Calculated properties

* Na2MgSc2Te5 [No. 12], (51-2) surface plane: r2SCAN+rVV10 VBM depth below vacuum 5.11 eV
* TcCo2Pt [No. 63]: GGA-PBEsol heat of formation -0.05 eV atom⁻¹
* Np2Pt2Bi [P4/mbm]: r²SCAN largest site-resolved magnetic moment 3.63 μB, spontaneous magnetization 0.00 T, modulus of the electron spin polarization P(EF) 0.00 %, lowest energy among non-FM spin configurations, referenced to FM -19 meV per magnetic atom
* NiCrO3 [No. 148], (10-17) surface plane: r²SCAN surface energy γ 1.21 J m-2
* SrMgF4 [No. 36]: HSE06 calculated minimum direct band gap 9.15 eV
* CuFeO3 [No. 148]: r2SCAN+U heat of formation -1.10 eV atom⁻¹
* BaHg2(AsO4)2 [C2/m]: r²SCAN heat of formation -1.45 eV atom⁻¹
* Y6FeNi [No. 11]: r²SCAN volume per atom 26.9 Å³/atom